DFT results

Formula & Symmetry & System & Method & Density of states within about 0.4 eV of the Fermi level [states/eV per atom] \\
\hline
Mg13Ag2 & P-1 & Au substituting for Ag, 1 in 6 & hybrid DFT (HSE06) & 0.301 \\